Calculated properties

At the DD-RSH-CAM level, As$_\text{Cd}$ in CdTe (cadmium telluride) (remark: spin-orbit coupling matters here, and is left out; a lower state may be missing) shows a transition level above valence band (+1/0) of 1.43 eV, a transition level below conduction band (+1/0) of 0.53 eV, a transition level above valence band (0/-1) of 1.75 eV and a transition level below conduction band (0/-1) of 0.21 eV. Measurements on CdTe (F-43m) find a defect level above the valence band of 90 meV (polycrystal, for As, acceptor, low-temperature photoluminescence).

At the DD-r2SCAN level, Sc on Hf's site next to a vacancy of O in monoclinic HfO2 (P21/c) (on the O site with 3 Hf neighbours at a mean 2.08 Å, net spin 0 μB at charge +1 and 1 μB at charge 0, in a metastable form at charge 0) shows a transition level above valence band (+1/0) of 4.51 eV and a transition level below conduction band (+1/0) of 2.07 eV.

According to G0W0 from r2SCAN + r2SCAN relaxation energies, Au$_\text{i}$ in zircon (ZrSiO$_{4}$) (remark: a lower state may be missing; spin-orbit coupling matters here, and is left out; less sure for a partly filled d or f shell; the carriers may be the host's own; an unsure finite-size correction; the host's gap may be too narrow; not converged with the cell's size; not checked against measurements) has a transition level above valence band (+3/+2) of 1.18 eV.

At the r2SCAN meta-GGA level, a nearest-neighbor Ga$_\text{Al}$–H$_\text{i}$ pair in alpha-alumina (lowest-energy configuration for each charge state) (remark: not checked against measurements) shows a transition level above valence band (+1/-1) of 4.46 eV, a pressure coefficient of the transition level's height above the valence band (+1/-1) of 6 meV/GPa and a pressure coefficient of the transition level's depth below the conduction band (+1/-1) of 44 meV/GPa.

At the DD-PBE0 on r2SCAN geometries level, an excess Rh atom in non-crystalline Ta$_{3}$N$_{5}$ (averaged over cells with only the lowest-energy site of each counted) (remark: not checked against measurements; a learned potential made the glass) shows a transition level above valence band (+3/+1) of 1.19 eV.

At the DD-r2SCAN level, interstitial H next to interstitial O in zinc-blende SiGe (F-43m) (an ordered alloy, net spin 1 μB at charge 0 and 0 μB at charge -1) (remark: one charge is never the lowest (negative U)) shows a transition level above valence band (0/-1) of 0.44 eV and a transition level below conduction band (0/-1) of 0.66 eV.

At the HISS level, Pt on Si's site next to interstitial C in diamond cubic Si (Fd-3m) (net spin 0 μB at charge 0 and 1 μB at charge -1, in a metastable form at charge 0) (remark: the same atoms are lower as another defect; this method missed its lab check) shows a transition level above valence band (0/-1) of 0.49 eV and a transition level below conduction band (0/-1) of 0.93 eV.

At the HSE06 hybrid DFT level, Mo interstitial impurity inside a free-standing trigonal-prismatic (2H) WS$_{2}$ monolayer (remark: the same atoms are lower as another defect; such values missed their lab check) shows a transition level above valence band (+1/0) of 0.24 eV, a transition level below conduction band (+1/0) of 2.12 eV and a transition level relative to the vacuum level (+1/0) of -5.88 eV.

At the G0W0 from r2SCAN + r2SCAN relaxation energies level, Mn$_\text{Ta}$ in ferroelectric lithium tantalate (R3c) (remark: less sure for a partly filled d or f shell; a charge may not be stable; the host's gap is unsure; a doubtful quasiparticle; not converged with the cell's size; not checked against measurements) shows a transition level above valence band (+2/+1) of 0.99 eV.

According to r2SCAN meta-GGA, vanadium on the germanium site in argutite (germanium dioxide) (N↑ − N↓ equivalent to 0 μB at q = +1 and 1 μB at q = 0) (remark: this method missed its lab check) has a transition level above valence band (+1/0) of 0.39 eV and a transition level below conduction band (+1/0) of 2.11 eV.

According to r2SCAN meta-GGA, a nearest-neighbor Mn$_\text{Ga}$–V$_\text{N}$ pair in GaN (gallium nitride) (μ$_{tot}$(q = +1) = 4 μB, μ$_{tot}$(q = 0) = 5 μB, q = +1 in a metastable atomic configuration) (remark: this method missed its lab check) has a transition level above valence band (+1/0) of 0.61 eV and a transition level below conduction band (+1/0) of 1.75 eV.

According to DD-r2SCAN, a nearest-neighbor F$_\text{O}$–Ge$_\text{Zr}$ pair in monoclinic zirconia (lowest-energy configuration for each charge state) (remark: not checked against measurements) has a transition level above valence band (+1/-1) of 4.04 eV, a pressure coefficient of the transition level's height above the valence band (+1/-1) of 34 meV/GPa and a pressure coefficient of the transition level's depth below the conduction band (+1/-1) of -32 meV/GPa.